O substituting for N in MnCN2 (R-3m) (1 in 16) was studied in DFT-r2SCAN, where its lattice constant a equals 3.311 Å, its lattice constant c equals 14.38 Å, its mean distance from the doped site to its nearest neighbour equals 1.213 Å and its change in volume per atom equals -0.124 %. The (001) surface of MnAsSe (P21/c) (8.0 Å film) was studied in DFT (LDA) (remark: doubtful: it includes the strain energy of another functional's geometry), where its surface energy equals 1.04 J/m². a (10-10)-oriented Ni8Co3Fe surface (P-31m) (t_film = 11.0 Å) was studied in DFT (LDA), where its density of states within about 0.2 eV of the Fermi level equals 1.259 states/eV per atom, its spin polarisation near the Fermi level equals -76.03 % and its largest spin moment on one atom equals 2.619 μB. Within HSE12, the (10-10) surface of KFeMo2O8 (P-3m1) (14.8 Å film) is found to have an electron affinity of 3.99 eV. a (001)-oriented Ti5C4O surface (Immm) (t_film = 22.8 Å) was studied in MS-PBEl, where its density of states within about 0.2 eV of the Fermi level equals 0.254 states/eV per atom. Within optB88-vdW, Sb(Bi) in a sheet of BiPd5Se2 (on 1 of 4 sublattice sites) is found to have a density of states within about 0.4 eV of the Fermi level of 0.578 states/eV per atom. Au substituting for Cu (next to 6 Al and 6 Cu) in AgCu4Al3 (P3m1) (25% Au) was studied in DFT (LDA), where its density of states within about 0.4 eV of the Fermi level equals 0.283 states/eV per atom. Within HISS, a (11-20)-oriented Pb2NaRbAs2 surface (P3m1) (t_film = 6.4 Å) is found to have a calculated band gap of 0.74 eV. InSiS3 (P-31m) was studied in HSE06+D3, where its calculated band gap equals 2.32 eV. Within HSE06+D3(BJ), O(S) (site 1 of 2) in AsS (P212121) (on 1 of 16 sublattice sites) (remark: doubtful: it includes the strain energy of another functional's geometry) is found to have a substitution energy of -1.15 eV. Ba3NiRu2Ir3Sb6 (F222) was studied in BEEF-vdW, where its calculated band gap equals 0.00 eV. Within HSE06+D3(BJ), neutral H(i) in AgCN4H4 (P-1) (relative to the pure elements, supercell of 40 atoms) (remark: doubtful: it includes the strain energy of another functional's geometry) is found to have a formation energy of 1.05 eV. La substituting for Ca in CaRuO4 (I41/amd) (1 in 6) was studied in optB88-vdW (remark: doubtful: it includes the strain energy of another functional's geometry), where its substitution energy equals -1.57 eV. Neutral Sr(i) in CoRuSrO6 (P312) (27 atoms per supercell) was studied in DFT-r2SCAN, where its net spin moment of the cell equals 9 μB and its largest spin moment on one atom equals 1.910 μB. The (110) surface of ScPdAuZn (F-43m) (11.3 Å film) was studied in r2SCAN+D3(BJ), where its calculated band gap equals 0.00 eV. Ru2WV3 (Cmmm) was studied in optPBE-vdW, where its calculated band gap equals 0.00 eV. A neutral Ga interstitial in BaGa (R-3m) (28-atom cell, Ba-rich) was studied in DFT-PBEsol (remark: doubtful), where its formation energy equals 1.10 eV. Within DFT-r2SCAN, Ga3In4ScN8 (Cm) is found to have a calculated widest gap near the Fermi level of 1.034 eV and a calculated gap between filled and empty levels of 1.034 eV. V3Se4 (C2/m) was studied in MS-PBEl (remark: doubtful: it includes the strain energy of another functional's geometry), where its formation energy equals -0.74 eV per atom. Within r2SCAN+rVV10, neutral V(Si) (site 1 of 2) in Y8Si5As (I-4) (28 atoms per supercell) is found to have a density of states within about 0.4 eV of the Fermi level of 0.687 states/eV per atom. Within PBEsol+DMFT, Rh2Mn2Ba2As3P (C2) is found to have a largest lasting moment of a d shell in the paramagnet of 1.213 μB, a largest instantaneous moment of a d shell of 2.350 μB and a mass enhancement of the quasiparticles of 2.053. Within SevenNet-l3i5 (machine-learned potential), SnCd6O8 (Fm-3m) is found to have a longitudinal speed of sound in a polycrystal of 4.818 km/s, a transverse speed of sound in a polycrystal of 2.369 km/s and an elastic Debye temperature of 325.9 K. a (101)-oriented Al5CuRu4 surface (P4/m) (t_film = 11.0 Å) was studied in vdW-DF2, where its density of states within about 0.2 eV of the Fermi level equals 0.434 states/eV per atom. Within DFT (LDA), the (100) surface of BaMgAg (I4/mmm) (4.7 Å film) is found to have a work function of 2.76 eV. Within DFT-r2SCAN, a (101)-oriented PdRb2Br4Cl2 surface (I4/mmm) (t_film = 5.9 Å) is found to have a surface energy of 0.09 J/m². a (110)-oriented MnKRbF6 surface (F-43m) (t_film = 11.8 Å) was studied in DFT-r2SCAN, where its magnetic moment equals 0.33 μB per atom. ZnCaBa (P4/mmm) was studied in DFT-HSE06, where its bulk modulus equals 18 GPa. Within DFT-HSE06, a (110)-oriented Zn4IrY5 surface (P4/mmm) (t_film = 7.4 Å) is found to have a calculated band gap of 0.00 eV. A slab cut parallel to the (010) plane of PtCs4O4 (thickness ≈ 13 Å, indices referred to the ordered cell) was studied in DFT-PBEsol, where its density of states within about 0.2 eV of the Fermi level equals 1.222 states/eV per atom. A neutral In vacancy in Ag3CuIn8 (P422) (24-atom cell, from the pure elements) was studied in BEEF-vdW (remark: doubtful: it includes the strain energy of another functional's geometry), where its formation energy equals 0.45 eV. Within DFT-PBEsol, a neutral Rh vacancy in TaNbMoRh (F-43m) (32-atom cell, from the pure elements) (remark: doubtful) is found to have a formation energy of 2.80 eV. In experiments on bulk Sb2S3 (Pnma), the smallest direct gap is 1.72 eV (single crystal, optical absorption). Within r2SCAN+rVV10, a freestanding sheet of Sb2S3 (P21/m) (2L) is found to have a calculated smallest direct gap of 1.274 eV.